First-principles data

We ran PBEsol on Mn<sub>3</sub>Co<sub>2</sub>Ni<sub>7</sub> in P2/m (+1.6% (001) biaxial strain) and found that its cell parameter a is 5.032 Å, its lattice parameter b is 3.522 Å, its c lattice constant is 7.729 Å, its density ρ is 8.827 g cm⁻³, its mean nearest-neighbour distance is 2.448 Å and its minimum first-shell distance around Mn is 2.441 Å.